compound	symmetry	system	measured	method	remark	result
zirconium monogermanide	Pnma	-	-	DFT (PBEsol)	-	mean atomic volume 18.3 Å3/atom
Mo5Al2C3	R-3m	-	-	PBEsol+DMFT	-	largest local d moment surviving at long times in the paramagnet 0.163 Bohr magnetons; largest instantaneous d-shell moment m_inst 1.756 Bohr magnetons; quasiparticle mass renormalization 1.110
Cu5Au2Al	I4/mmm	lattice fixed to that of Cu5Zn2Al	-	r2SCAN meta-GGA	-	DOS within ~0.2 eV of E_F 0.263 states/eV per atom; G_H 63.74 GPa; E_VRH 175.4 GPa; C11 304.0 GPa; C12 220.4 GPa; C13 217.1 GPa
AgBC4P4	P-43m	-	-	HSE03	doubtful	directionally averaged hole effective mass (harmonic mean) 2.349 mₑ
Ba5SnS6	C2/m	-	-	AM05	doubtful	directionally averaged hole effective mass (harmonic mean) 1.660 mₑ
Sc4Co2NiZn	R-3m	-	-	WC	-	DOS within ~0.2 eV of E_F 0.709 states/eV per atom
CoPt2Ni9	P-3m1	+1% equibiaxial strain in (0001)	-	PET-OMat-S (machine-learned potential)	-	mean atomic volume 11.9 Å3/atom
Fe4MnCoPt4Ni2	P4mm	-	-	DFT (PBEsol)	-	formation energy per atom -0.09 eV per atom
Ga4AlN2As3	R3m	-	-	DFT (PBEsol)	-	DOS within ~0.2 eV of E_F 0.075 states/eV per atom
Ge5Se6	R-3m	-	-	vdW-DF2	doubtful: it relaxed to a cell whose proportions differ from the given one's by over 8%	DOS within ~0.4 eV of E_F 0.402 states/eV per atom
C6Cl2N2S4	P21/c	-	-	r2SCAN+D3(BJ)	doubtful	directionally averaged hole effective mass (harmonic mean) 3.411 mₑ
CsGdTe2	P63/mmc	-	-	DFT-LDA	-	maximum spin magnetic moment on a single atom 6.901 Bohr magnetons
InGeS3	P-31m	-	-	vdW-DF3-opt2	-	formation energy per atom -0.54 eV per atom
Al2SiO5	Cmcm	lattice fixed to that of Al2TiO5	unstrained Al2SiO5 (andalusite, Pnnm): longitudinal speed of sound = 9.573 km/s (single crystal, Reuss average of single-crystal stiffnesses, Brillouin scattering); unstrained Al2SiO5 (sillimanite, Pnma): shear modulus = 95.1 GPa (single crystal, Voigt average from single-crystal constants, Brillouin scattering), Young's modulus = 236 GPa (single crystal, isotropic average), Poisson's ratio = 0.2705 (single crystal, isotropic average)	DFT (PBEsol)	-	directionally averaged hole effective mass (harmonic mean) 1.979 mₑ; G_H 59.55 GPa; E_VRH 158.1 GPa; VRH Poisson's ratio 0.327; polycrystalline longitudinal elastic wave velocity v_l 8.369 km/s
ScTiRu	Pmmm	-	-	DFT (PBEsol)	-	formation energy per atom -0.38 eV per atom
Ni3In2Sn3	R-3m	-	-	MS0	-	DOS within ~0.2 eV of E_F 0.489 states/eV per atom
CoCuAl	I4mm	-	-	AM05+SOC	-	DOS within ~0.2 eV of E_F 0.514 states/eV per atom
NiAu4	I4/mmm	-	-	MS0	-	DOS within ~0.2 eV of E_F 0.619 states/eV per atom
Zr2In	Cmcm	-	-	DFT (PBEsol)	-	DOS within ~0.2 eV of E_F 0.936 states/eV per atom
Dy2CuGa	P4/mmm	uniaxially strained by -2.25% along [001]	-	LDA+U	not the ground state	DOS within ~0.2 eV of E_F 2.836 states/eV per atom; mean magnitude of the group velocity on the Fermi surface 0.979 10⁵ m/s; spin polarization P close to the Fermi level -80.92 %; maximum spin magnetic moment on a single atom 4.461 Bohr magnetons
Mn4Ru8SbAs3	Pm-3m	-1.5% uniaxial strain along [001]	-	BEEF-vdW	-	mean atomic volume 14.1 Å3/atom
Hf4ZrTiN4O6	Cm	at 4 gigapascals	-	HSE06 hybrid DFT	-	onset of the high-absorption region (α ≥ 10/μm) 3.835 eV; optical reflectance for 589 nm light 16.07 %; optical constant n at 589 nm 2.338; imaginary part of the refractive index at 589 nm 0.000; optical constant n at 193 nm 2.578; imaginary part of the refractive index at 193 nm 1.053
Zr3N	P6322	-	-	DFT (PBEsol)	-	mean atomic volume 17.8 Å3/atom
CsRbK2Pt2Te4	C2	+1% equibiaxial strain in (010)	-	HSE06 hybrid DFT	-	mean atomic volume 35.9 Å3/atom